Computed values

amorphous SiBCN with 8% H (modelled as Si28B24N54C8H10), one Kr atom, at one cell's bottleneck, in a ring of 5 Si, 4 B, 1 C and 8 N atoms, centred 1.68 Å from the nearest atom of the undisturbed glass, closest contact Kr to H 1.94 Å
functional: transition-state theory on r²SCAN+rVV10
remark: not checked against measurements; the glass is a bond-switching model; may hold only below about 10^5 Pa; uncertain by an order of magnitude or more; a real film may be far more permeable
base-10 logarithm of the gas permeability of that cell in mol/(m·s·Pa) at 25 °C in the dilute limit: -33.2

pristine Mo(110), Ti atom (in Cl2Ti; bonded to 2 Cl, and to 4 Mo of the surface) of reacted TiCl4 (split into Cl2Ti (on Mo) and 2 × Cl (on Mo)), adsorbed at a surface density of 0.89 × 10¹⁴ per cm²
functional: r²SCAN on r²SCAN+rVV10 geometries
remark: other products may be lower
ground-state Bader charge of Ti: 1.30 e
QTAIM charge of Ti in the presence of the core hole, including the hole's charge: 0.92 e
Bader electrons gained by the adsorbate upon core-hole creation (overestimates the charge transfer): 1.30

amorphous phase of InGaZnO<sub>4</sub> (270 K/ps quench), Zn atom (bonded to 5 O; 3.60 Å from the defect) at interstitial H (charge +1; as a hydroxyl; nearest metals Ga at 2.4 Å, In at 2.6 Å, In at 2.8 Å, Zn at 2.9 Å and Ga at 3.1 Å)
functional: HSE06 on r²SCAN geometries
remark: such values missed their lab check; a learned potential made the glass
electric quadrupole interaction constant C_Q(⁶⁷Zn): 28.3 MHz

amorphous SiO2 with 4.1 F per nm², reaction F* + aniline → NHPh* + HF, 1.45 nm² cell, gas at 10 Pa
functional: transition-state theory on HSE06-D3(BJ)//r²SCAN+rVV10
remark: not checked against measurements; one patch of a glass that a learned potential made; the slab has a lower form
k<sub>B</sub> T² d ln k<sub>des</sub>/dT for the gaseous product at 250 °C: 0.23 eV
log10 of the first-order rate constant for desorption of the gaseous product in s⁻¹ at 250 °C: 12.9

H interstitial at the coincidence-site-lattice interface between NiAl(110) and Ta-terminated TaN(0001) with the WC structure, interfacial solute density of one atom per 1.51 nm², 13:20 surface cells in coincidence at 16.1°, TaN side strained by 1.5% and -0.6%
functional: RPBE
remark: the same calculation in r2SCAN missed its lab check; an idealized interface, with no sites tried inside the TaN; the conductor would break within itself first
Rice-Wang change in work of separation per solute atom, solute on the TaN fracture surface (negative if embrittling): -1.23 eV

Ge(SiH<sub>3</sub>)(OH)<sub>2</sub>-SiH<sub>3</sub> + H<sub>2</sub>O<sub>2</sub> reaction in water (Ge–Si bond oxidation, cluster model of SiGe), 1 M etchant, 2 extra explicit solvent waters, competing path to the lowest found, oxidation in multiple steps
functional: LC-ωPBE-D3(BJ)/SMD//B3LYP-D4
remark: this method missed its lab check; ωB97M-V's barriers for Ge and SiGe are far above those from measured etch rates
overall free-energy barrier ΔG‡ (25 °C, largest climb from the reactants or any earlier minimum): 116.8 kJ mol⁻¹

oxygen interstitial (O_i) in amorphous In-Zn oxide with In:Zn = 2:1, at a site where it rests at charge 0 as a peroxide ion, with O bonded to In at 2.22 Å, In at 2.25 Å, and O bonded to In at 2.22 Å, In at 2.31 Å, Zn at 2.40 Å, Fermi level at the conduction band minimum, against ½O2
functional: DD-PBE0
remark: a learned potential made the glass; not checked against measurements, and a related check on crystals missed; a single hole may be bound too weakly; one site in one model
charged-state formation energy (q = -1): 0.28 eV

ZnO (space group P63mc) doped with 1.2×10²¹ cm⁻³ Mo (2.78% of the Zn sublattice), periodic dopant array, charge state q = 0, cell fixed to the undoped r2SCAN lattice, local symmetry 3m, no SOC
functional: DFT-r2SCAN
remark: the same calculation in HSE06 missed its lab check
m*<sub>e</sub>,opt: 0.605 mₑ
bare plasma frequency ω<sub>p</sub>: 2.31 eV

WSi2 in I4/mmm, free-standing 1.19 nm thick (101) film, 12 atomic layers, both faces Si-terminated and cut 0.99 Å above the next W layer
functional: DFT-r2SCAN
relaxed interlayer distance between layers 1 and 2 from the top: 0.961 Å
relaxed interlayer distance between layers 2 and 3 from the top: 0.870 Å
relaxed interlayer distance between layers 3 and 4 from the top: 1.014 Å

gas-phase CO⁺ formation via e⁻ + Mo(C<sub>6</sub>H<sub>6</sub>)(CO)<sub>3</sub> → Mo(C<sub>6</sub>H<sub>6</sub>)(CO)<sub>2</sub> + CO⁺ + 2e⁻
functional: r²SCAN-D4//ωB97X-D3(BJ)
remark: not checked against measurements
0 K thermochemical threshold energy: 16.30 eV

Al<sub>0.25</sub>Ga<sub>0.75</sub>N(0001)–Al<sub>2</sub>O<sub>3</sub> interface structure, Al atom (bonded to 3 O at 1.73 to 1.79 Å; 1.9 Å from the defect's centre; 4.6 Å into the amorphous Al2O3 from the interface at the Ga face (0001) of Al0.25Ga0.75N) at an O vacancy (charge +1; spin moment 1 μB; 4.8 Å into the amorphous Al2O3 from the interface at the Ga face (0001) of Al0.25Ga0.75N) in a stack
functional: r²SCAN ΔSCF on HSE06 geometries
remark: atoms' shifts narrowly missed their lab check; one small model of the interface; the glass has partly ordered; the mean of any spin-split line; atoms move off their sites; the frozen core made Al's shifts 12% off in test molecules
Al 2p binding energy shift with respect to the same atom without the defect: 0.07 eV

monoclinic HfO<sub>2</sub> in P2<sub>1</sub>/c, Sc<sub>Hf</sub>–Si<sub>Hf</sub> center, charge -1, C1 symmetry, local vibrational mode: the highest of 2, mainly a stretch of O-Si
functional: DFT-r2SCAN
remark: its lab check passed, but had no case like this
²⁸Si→³⁰Si isotope shift of the harmonic frequency for the defect's Si atom: -5.5 cm-1
Δω<sub>harm</sub> (¹⁶O → ¹⁸O at an O site 1.63 Å from the defect Si): -40.4 cm-1

Si, Va<sub>Si</sub>–H<sub>i</sub> center, charge -1, spin 1, about C3v symmetry, nucleus: Si with 4 Si at 2.36 to 2.37 Å, 3.98 Å from the atom with the most spin, mean of 6 alike
functional: DD-PBE0 on HSE06 geometries
remark: the ground state is unsure; the isotropic part lacks core polarization
²⁹Si Fermi contact term: -11.8 MHz
axial component b of the ²⁹Si hyperfine tensor (A∥ = a + 2b): -1.97 MHz

clean Ru(0001) compared with amorphous Ta<sub>2</sub>O<sub>5</sub> with an OH density of 4.7 nm⁻², initial uptake of tricarbonyl(trimethylenemethane)ruthenium after the inhibitor trimethoxy(propyl)silane (100 Pa; a layer with a one-molecule gap in each cell wherever it stays), precursor supplied at 10 Pa
functional: transition-state theory on rev-vdW-DF2//r²SCAN+rVV10 (no better than guessing on published processes)
remark: this method missed its lab check on sticking probabilities; first steps on ideal surfaces, not a film's selectivity; one patch of a glass that a learned potential made; the limits are for a further step that takes 1 s or no time; the slab has a lower form; this approach missed its lab check on selectivity; uptake on Ru(0001) may be too high; uptake on Ta2O5 may be too high
lower bound on log10 of the ratio of uptake rates, Ru(0001) to Ta<sub>2</sub>O<sub>5</sub>, at 250 °C: 10.1
upper limit of the log10 uptake-rate ratio Ru(0001)/Ta<sub>2</sub>O<sub>5</sub> at 250 °C: 11.6

otherwise H-covered Ge(001)-2×1, reaction SiH3Cl(g) → SiH2Cl* + H* (dissociative adsorption) at the two atoms of one dimer (bare Ge and bare Ge), 2.56 nm² cell
functional: r²SCAN+rVV10
TS distance between the Si and Ge atoms that become bonded: 2.63 Å
TS distance between the H and Ge atoms that become bonded: 1.68 Å
d(Si–H) at the TS (bond cleaved): 1.75 Å
lower bound on the size of the imaginary frequency along the reaction coordinate at the TS: 121 cm-1

amorphous SnO2
functional: DFT-r2SCAN
remark: a learned potential made the glass; not checked against measurements
fraction of O with CN = 2: 14 %
fraction of O with CN = 3: 83 %
fraction of O with CN = 4: 3 %